Calculated properties

formula & space group & case & functional & remark & result \\
\hline
Al_Sn in free-standing puckered monolayer SnS & - & - & r2SCAN+rVV10 & - & most stable charge with Fermi level in mid gap 1 e \\
indium phosphide InP & F-43m & O substituting for P at the P core of a 30° Shockley partial, Burgers vector 1/6⟨112⟩, line along ⟨110⟩, glide plane (111), core structure: glide set, with its core atoms paired along the line, one defect per 16.7 Å of line & HSE06 on r2SCAN geometries & the same calculation in r2SCAN missed its lab check in Si; includes the potential of a charged line, which depends on the cell & binding energy to the dislocation (positive if they attract, Fermi level 0.55 eV above the valence band) 0.65 eV; binding energy to the dislocation (positive if they attract, Fermi level 1.29 eV above the valence band) 1.98 eV \\
amorphous oxide of In and Ga in the atomic ratio 1:5 & - & Ga atom (bonded to 5 O; 3.47 Å from the defect) at an O vacancy holding one H (charge -1; as H on metal; the missing O was bonded to 1 In and 2 Ga; nearest metals Ga at 1.3 Å, Ga at 2.0 Å, In at 2.2 Å, Ga at 3.5 Å and Ga at 3.6 Å) & LAK on r2SCAN geometries & such values missed their lab check; a learned potential made the glass; metals trap two of the electrons, and in HSE06 such forms are almost never as stable as charge +1 & quadrupole coupling C_Q of ⁷¹Ga 11.0 MHz \\
Ru at the Σ3 (111)[1-10] symmetric tilt grain boundary in bcc W & - & one solute atom per 0.70 nm² & r²SCAN & this method missed its lab check & segregation energy from a substitutional site in bulk W (negative if bound) (most stable site) -1.54 eV \\
amorphous In-Zn oxide (In:Zn = 1:5) & - & In atom (bonded to 5 O; 2.71 Å from the defect) at an O vacancy (charge +2; the missing O was bonded to 1 In and 3 Zn; nearest metals Zn at 1.7 Å, Zn at 1.9 Å, Zn at 2.5 Å, In at 2.7 Å and Zn at 3.3 Å) & r²SCAN & such values missed their lab check, which had only other elements; a learned potential made the glass; includes a lasting rearrangement of the glass & quadrupole coupling C_Q of ¹¹⁵In -243 MHz; field-gradient asymmetry η 0.71 \\
α-Al$_{2}$O$_{3}$ & - & Al vacancy paired with Hf replacing Al, charge 0, spin 1, about C1 symmetry, nucleus: Al with 6 O at 1.83 to 1.96 Å, 1.88 Å from the atom with the most spin & PBEsol on HSE06 geometries & - & quadrupole coupling eQVzz/h of ²⁷Al -1.79 MHz; net spin on the atom (in its Voronoi cell) -0.003 electrons \\
a-InGaZnO (In:Ga:Zn = 3:2:1) & - & O atom (bonded to 1 Ga and 2 Zn; 3.73 Å from the defect) at interstitial H (charge +1; as a hydroxyl; nearest metals Ga at 2.5 Å, In at 2.6 Å, Ga at 2.6 Å, In at 2.7 Å and In at 2.8 Å) & LAK on r2SCAN geometries & such values missed their lab check; a learned potential made the glass & quadrupole coupling C_Q of ¹⁷O 5.02 MHz \\
CH$_{3}$ on the (111) face of rhodium precovered by N,N′-dimethylacetamidinate at 2.5 per nm² & - & 1.57 nm² cell, Me-amd: N,N'-dimethylacetamidinate & RPBE//rev-vdW-DF2 & the same calculation in rev-vdW-DF2 missed its lab check on clean surfaces & adsorption energy (negative if bound) -1.13 eV \\
the gas-phase dissociative ionization e⁻ + Co(NH2)(chd) → Co(chd) + NH2⁺ + 2 e⁻ & - & chd: 1,3-cyclohexadiene & CCSD(T)//ωB97X-D3(BJ) & not checked against measurements; a ground state's spin is unsure; spin-contaminated & thermochemical threshold energy at 0 K 14.74 eV \\
the aqueous oxidation of the Si-H bond of Si(SiH3)(SnH3)(OH)-H (a cluster model of SiGeSn) by H2O2 & - & 3 further explicit waters, etchant at 1 mol/L, one-step oxidation & ωB97M-V/SMD//B3LYP-D4 & this method missed its lab check & Gibbs energy of the transition state relative to the separated reactants (Si-O forms, H-O forms, Si-H breaks and O-O breaks, 25 °C) 135.2 kJ/mol \\
titanium aluminum carbide Ti$_{2}$AlC & P6$_{3}$/mmc & vacancy-assisted Ga migration, on the Al sublattice, in a pair with one Al vacancy & PBEsol on r2SCAN geometries & the same calculation in r2SCAN missed its lab check; diffusion in real samples may be far faster & activation energy of diffusion with equilibrium vacancies (against bulk Al) 3.82 eV \\
amorphous In-Ga-Zn oxide (In:Ga:Zn = 2:3:1) & - & O atom (neighbours Ga at 1.83 Å (which has 4 O), Ga at 1.91 Å (5 O), Zn at 1.91 Å (4 O); 1.79 Å from the defect) at an O vacancy (charge +2; the missing O was bonded to 1 In, 1 Ga and 1 Zn; nearest metals Zn at 1.7 Å, Ga at 1.9 Å, In at 2.3 Å, Ga at 3.5 Å and Ga at 3.8 Å), 1 eV broadening, energy scale calibrated to ZnO's measured peak & r2SCAN with a full core hole & such values missed their lab check; a learned potential made the glass & onset of the O K-edge absorption (where the cross-section reaches 0.25 Mb) 532.31 eV; centroid of the O K-edge absorption (over 528 to 548 eV) 538.71 eV; peak energy of the O K-edge absorption (1st of 2 peaks) 534.9 eV; peak energy of the O K-edge absorption (2nd of 2 peaks) 538.0 eV \\
SiH$_{3}$Cl adsorbed on Si-terminated NbSi$_{2}$(10-12) precovered with 16.3 F per nm² & - & A = 1.53 nm² & optB88-vdW//rev-vdW-DF2 & the same calculation in rev-vdW-DF2 missed its lab check on clean surfaces; the surface itself rearranges; an adsorbed state may be short-lived; it may split as it lands; the layer has a lower arrangement that the search missed; may include a further rebuilding of the surface & adsorption energy (negative if bound) -0.39 eV \\
α-quartz GeO$_{2}$ & - & interstitial H paired with interstitial H, charge +1, spin 1/2, about C1 symmetry, nucleus: H with 1 O at 0.98 Å, part of the defect, 2.81 Å from the atom with the most spin & HSE & this charge is never the stable one & principal ¹H hyperfine value (smallest in size) 15.8 MHz; principal ¹H hyperfine value (middle in size) 23.1 MHz; principal ¹H hyperfine value (largest in size) 37.8 MHz \\
reaction MoHCp(CO)3* → MoH(cyclo[CCHCHCHCH])(CO)3* + H* on Mo(110) precovered with 11.4 O per nm² & - & A = 1.75 nm² & optB88-vdW//rev-vdW-DF2 & the same calculation in rev-vdW-DF2 missed its lab check on clean surfaces' barriers; a bond is so stretched that an adsorbate may be little more than its pieces; it may split as it lands; the layer has a lower arrangement that the search missed; the barrier may be far too high, as the path may not begin at the reactant's lowest pose & activation barrier from the adsorbed reactant 2.39 eV \\
hydroxyl-terminated monoclinic HfO$_{2}$(-111) with 2.3 terminal and 2.3 bridged OH per nm² & - & band of the Hf-O stretch of OH bonded to two Hf (one mode per cell) at the reacting site before the step O-MoF5* + H2O → O-MoF4(OH)* + HF (earlier: MoF6 binds at O-H and loses F as HF), simulation cell of 1.3 nm² & rev-vdW-DF2 & not checked against measurements; other bonds also changed, which the equation doesn't show; less sure, as it couples to atoms that were held & infrared intensity (per cell, field normal to the surface) 0.5 km/mol \\
4H-SiC(11-20) with 14.9 S per nm² adsorbed onto the initially bare surface & - & removal of one surface atom as Si(g), cell area 1.07 nm² & HSE06//r2SCAN+rVV10 & not checked against measurements; a rebuilt layer, which a real surface needn't reach; an upper bound & removal energy (at the easiest site found, with any ligands taken from the surface) 5.72 eV \\
(0001) face of beta-Si$_{3}$N$_{4}$ carrying 6.0 OH sites and 6.0 NH sites per nm² & - & band of the O-H stretch of hydrogen-bonded OH bonded to Si (the higher in wavenumber of 2 such; 2 modes per cell) at the reacting site after the step O-H* + Hf(NMe2)4 → O-Hf(NMe2)3* + HNMe2, simulation cell of 1.5 nm² & r2SCAN+rVV10 & such values missed their lab check in r2SCAN+rVV10; the product may have lower forms & harmonic wavenumber (intensity-weighted mean) 3522 cm-1; harmonic wavenumber with D in place of H 2563 cm-1 \\
gaseous GeMe3(O2CH) & - & name: (formato)trimethylgermane & CCSD(T)//ωB97X-D3(BJ) & not checked against measurements; the ion is at best metastable & adiabatic electron affinity (the anion is in loosely held pieces) -0.63 eV; anion vertical detachment energy (the anion is in loosely held pieces) 3.16 eV \\
diamond-cubic Ge & - & substitutional S paired with substitutional C, at the measured lattice, charge 0, atom: C with 3 Ge at 1.94 Å, part of the defect & HSE06 ΔSCF on r2SCAN geometries & such values missed their lab check; one k-point can split like atoms by about 0.3 eV & core-level C 1s binding-energy shift (relative to C on Ge's site at charge 0) -1.81 eV \\
O interstitial at the (11-21) twin boundary in WC-type TaN & - & one solute per 0.66 nm² of boundary area & RPBE & not checked against measurements & segregation energy from an interstitial site in bulk TaN (negative if bound) (most stable site) -1.34 eV \\
subsurface interstitial S in stepped Ru(10-15) & - & S: 1.0 at./nm², strongest-binding site 2.15–4.3 Å deep & rev-vdW-DF2 & a host atom moved far off its site; metastable, as a structure with a displaced host atom lies over 1 eV lower & vibrational frequency of S in the fixed host (lowest of three modes) 244 cm⁻¹; vibrational frequency of S in the fixed host (middle of three modes) 305 cm⁻¹; vibrational frequency of S in the fixed host (highest of three modes) 556 cm⁻¹ \\
clean GaN(10-10) & - & Cl atom (bonded to Ga of the surface) of reacted SiHCl3 (split into Cl2HSi (on Ga and N) and Cl (on Ga)), adsorption density 1.01 nm⁻² & HSE06 ΔSCF on r2SCAN+rVV10 geometries & not checked against measurements; other products may be lower & core-level Cl 2p3/2 binding-energy shift (relative to Cl bonded to Si in gaseous SiHCl3) -3.15 eV \\
(100) surface of β-ZrF$_{4}$ & - & ligand transfer F* + SiHCl(CH3)2 → H* + SiFCl(CH3)2, which hands H to a top Zr atom (originally bonded to 6 F), cell area 1.54 nm² & r2SCAN+rVV10 & - & Bader charge of the reacting Zr atom at the transition state 2.80 e; Bader charge of the reacting F atom at the transition state -0.81 e; Bader charge of the reacting Si atom at the transition state 2.96 e; Bader charge of the reacting H atom at the transition state -0.59 e \\
the aqueous cleavage of the Si-O bond of Si(CH3)2-O in the ring Si(CH3)2O(SiH2O)3 (a cluster model of a low-k organosilicate) by water & - & 3 further explicit waters, in pure water, direct path with no adduct & PBE0-D3(BJ)/SMD//B3LYP-D4 & this method missed its lab check & Gibbs energy barrier at 25 °C (largest rise from the reactants or any minimum reached first) 128.4 kJ/mol; log10 of the Eyring rate per bond in s⁻¹ (25 °C, in pure water) -9.7 \\
zirconium silicide ZrSi$_{2}$ & Cmcm & isolated 1.19 nm thick (110) slab, 20 atomic layers, symmetric Si termination, as-cut d$_{12}$ = 0.37 Å to the subsurface Si layer, T = 300 K, I ∥ [1-10] & PBEsol + non-self-consistent spin-orbit coupling on rescaled r2SCAN geometries & not checked against measurements & ballistic conductance per width (Fermi level shifted by -0.2 eV) 3.34 G₀/nm; ballistic conductance per width (Fermi level shifted by -0.1 eV) 3.05 G₀/nm; ballistic conductance per width (Fermi level shifted by +0.1 eV) 4.09 G₀/nm; ballistic conductance per width (Fermi level shifted by +0.2 eV) 4.00 G₀/nm \\
monoclinic ZrO2 & P21/c & Se on O's site, charge -1, spin 1/2, on the O site with 3 Zr at a mean 2.09 Å, about C1 symmetry, nucleus: Zr with 6 O at 2.14 to 2.27 Å and 1 Se at 2.49 Å, with the most spin & HSE & - & net spin on the atom (in its Voronoi cell) 0.387 electrons; net s spin on the atom (in its PAW sphere) 0.028 electrons; net d spin on the atom (in its PAW sphere) 0.284 electrons \\
interstitial H near the Si(001)/Si$_{3}$N$_{4}$ interface & - & interface 1, depth 0.4 Å (a-Si$_{3}$N$_{4}$), coordinated by 1 N at charge +1 and by 1 Si at charge -1, E$_{F}$ = Si VBM, H$_{2}$ reference molecules & HISS & one site in one model; its depth differs with its charge; not checked against measurements & formation energy (charge +1) -0.59 eV \\
magnesium oxide MgO & Fm-3m & Pt replacing Mg, M$_{tot}$ = 0 μ_B at q = +2, M$_{tot}$ = 1 μ_B at q = +1 & DD-r2SCAN & the carrier changes its orbital on the way; such barriers missed their lab check, and real ones can be far lower & Marcus capture barrier (electron capture at charge +2) 1.29 eV; classical capture barrier from the configuration-coordinate curves (hole capture at charge +1) 0.54 eV; Marcus capture barrier (hole capture at charge +1) 0.39 eV \\
alpha-quartz SiO$_{2}$ & - & Tc replacing Si, net spin moment: 3 μB for charge -2, 4 μB for charge -3, metastable defect configuration for charge -2 & DD-r2SCAN & an unsure charge correction; such barriers missed their lab check, and real ones can be far lower & classical capture barrier from the configuration-coordinate curves (electron capture at charge -2) 0.01 eV; Marcus capture barrier (electron capture at charge -2) 0.01 eV \\
the sublimation Al3(CH2SiMe3)6H3(s) → Al3(CH2SiMe3)6H3(g) (CH2SiMe3 has SMILES C[Si](C)(C)[CH2-]) & - & molecular crystal, space group P21/c, 4 formula units per primitive cell, an ordered model of a disordered crystal & PBE0-D4//rev-vdW-DF2 & the same calculation in rev-vdW-DF2 missed its lab check on differences between like compounds & static sublimation energy (no vibrations) 143.9 kJ/mol; sublimation enthalpy at 298 K (estimated as the static energy minus 2RT) 139.0 kJ/mol; D4 dispersion part of the static sublimation energy 177.7 kJ/mol \\
a-InGaZnO (In:Ga:Zn = 3:1:1) & - & O atom (bonded to 1 In and 2 Ga; 3.28 Å from the defect) at an O vacancy holding one H (charge -1; as H on metal; the missing O was bonded to 2 In, 1 Ga and 1 Zn; nearest metals Zn at 2.0 Å, Ga at 2.1 Å, In at 2.3 Å, In at 2.5 Å and In at 3.2 Å) & r²SCAN & such values missed their lab check; a learned potential made the glass; it may ionize in a larger cell; metals trap two of the electrons, and in HSE06 such forms are almost never as stable as charge +1 & quadrupole coupling C_Q of ¹⁷O 5.22 MHz; field-gradient asymmetry η 0.61 \\